First-principles data

PtHf2Se3STe2 in Cm, no. 8 was studied in r2SCAN+D3(BJ), where its volume equals 25.3 Å³ per atom.